Simulation summary

Within r2SCAN+rVV10 with HSE06 band edges, rhombohedral Al2O3(0001) contacted by bcc Cr(111) (remark: this method failed a lab check: a barrier's change between two metals on one substrate) is found to have a Schottky barrier height for electrons of 3.11 eV and a Schottky barrier height for holes of 5.08 eV.
substitutional Sn on the Ga site at the Au(001)/β-Ga2O3(100) interface (at a coverage of 2.83 × 10¹⁴ atoms cm⁻²) was studied in r2SCAN meta-GGA (remark: a lone dopant may differ; an idealized interface; this method failed its lab check on Si and Ge), where its n-type Schottky barrier height equals 0.57 eV and its valence-band Schottky barrier equals 2.46 eV.
YAu in contact with BAs(110) was studied in r2SCAN with HSE06 band edges (remark: this method failed its lab check), where its Schottky barrier height for electrons equals 1.44 eV and its Schottky barrier height for holes equals 0.32 eV.
orthorhombic Sr3As4(010) contacted by bcc W(111) was studied in r2SCAN+rVV10 with HSE06 band edges (remark: this method failed a lab check: a barrier's change between two metals on one substrate), where its Schottky barrier height for electrons equals 0.49 eV and its Schottky barrier height for holes equals 0.64 eV.